Zr<sub>5</sub>Ru (P4/mmm, no. 123), Y at the Zr position (Y<sub>Zr</sub>) (site 3 of 3), 1 in 20 by PBEsol -> substitution energy 0.52 eV
Cu2ZnSnSSe3 (P1), Pb substituting for Sn, 1 in 4 by LDA (remark: doubtful: it includes the strain energy of another functional's geometry) -> substitution energy 0.53 eV
Ta2PdS6 (C2/m), Si substituting for S (site 3 of 3), 1 in 18 by HSE06+D3(BJ) -> substitution energy 2.99 eV
Mg<sub>2</sub>AuAg (P4/mmm, no. 123), Cu at the Mg position (Cu<sub>Mg</sub>), 1 in 16 by HSE06 -> substitution energy 0.80 eV
SnPt2S4Se2 (P3m1), Sb substituting for Sn, 1 in 4 by r2SCAN+D3(BJ) -> substitution energy 1.05 eV
hafnium disilicide (C2/c, no. 15), Ga at the Si position (Ga<sub>Si</sub>) (next to 4 Hf and 4 Si), 1 in 20 by PBEsol -> substitution energy 0.03 eV
TaMo3C2N2 (P-6m2), P substituting for C, 1 in 8 by r2SCAN -> substitution energy 0.15 eV
Pb<sub>4</sub>Sn<sub>3</sub>S<sub>2</sub>Te<sub>5</sub> (P1, no. 1), Li at the Sn position (Li<sub>Sn</sub>) (next to 3 S and 3 Te), 1 in 6 by r2SCAN -> substitution energy -1.20 eV
Pt<sub>4</sub>PdNi<sub>3</sub>Ge<sub>8</sub> (Cm, no. 8), Co at the Ni position (Co<sub>Ni</sub>) (site 3 of 3), 1 in 6 by PET-OMat-S (machine-learned potential) -> substitution energy 0.06 eV
PtPd<sub>3</sub> (P-6m2, no. 187), Ga at the Pt position (Ga<sub>Pt</sub>), 1 in 9 by HSE06 (remark: doubtful: it includes the strain energy of another functional's geometry) -> substitution energy -2.46 eV
Sb2Se2Te (R-3m), I substituting for Te, 1 in 7 by optB88-vdW (remark: doubtful: it includes the strain energy of another functional's geometry) -> substitution energy -0.28 eV
La3PbC (R-3m), Bi substituting for Pb, 1 in 7 by PBEsol -> substitution energy -0.47 eV
LuBi<sub>2</sub>O<sub>4</sub>At (P4/mmm, no. 123), Pb at the Bi position (Pb<sub>Bi</sub>), 1 in 8 by BEEF-vdW (remark: doubtful: it includes the strain energy of another functional's geometry) -> substitution energy 0.42 eV
Ni7Sn (Fm-3m), Mn substituting for Ni (next to 12 Ni), 1 in 28 by r2SCAN (remark: doubtful) -> substitution energy -0.94 eV
kesterite Cu2ZnGeS4 (I-4), Be substituting for Zn, 1 in 4 by WC (remark: doubtful: it includes the strain energy of another functional's geometry) -> substitution energy -0.47 eV
HfRuPtSi<sub>2</sub> (I-4m2, no. 119), Cu at the Pt position (Cu<sub>Pt</sub>), 1 in 5 by HSE06 -> substitution energy 1.95 eV
HfNi<sub>2</sub>Si<sub>2</sub> (I4/mmm, no. 139), As at the Si position (As<sub>Si</sub>), 1 in 18 by HSE06 -> substitution energy 0.36 eV
CrNbCN (P4/mmm), O substituting for N, 1 in 8 by HSE06 (remark: doubtful: it includes the strain energy of another functional's geometry) -> substitution energy -1.93 eV
Bi<sub>2</sub>Se<sub>3</sub>O<sub>10</sub> (C2/c, no. 15), Al at the Se position (Al<sub>Se</sub>) (3-fold site), 1 in 6 by r2SCAN (remark: doubtful: it includes the strain energy of another functional's geometry) -> substitution energy -3.05 eV
La<sub>2</sub>IrIn<sub>8</sub> (Cmmm, no. 65), Zr at the La position (Zr<sub>La</sub>), 1 in 6 by PBEsol -> substitution energy 1.22 eV
HfTi<sub>2</sub>N<sub>3</sub> (P4/nmm, no. 129), C at the N position (C<sub>N</sub>) (next to 6 Ti), 1 in 24 by SevenNet-l3i5 (machine-learned potential) -> substitution energy 1.41 eV
BaMgZn<sub>2</sub>Al<sub>2</sub> (P-3m1, no. 164), In at the Zn position (In<sub>Zn</sub>), 1 in 8 by BEEF-vdW -> substitution energy 0.21 eV
LaY<sub>3</sub>Ga<sub>4</sub> (P4/mmm, no. 123), Al at the Ga position (Al<sub>Ga</sub>), 1 in 16 by PBEsol -> substitution energy 0.46 eV
Cd<sub>3</sub>HgZn<sub>4</sub>S<sub>8</sub> (Pm, no. 6), Li at the Zn position (Li<sub>Zn</sub>) (site 1 of 4), 1 in 8 by PBEsol -> substitution energy 0.26 eV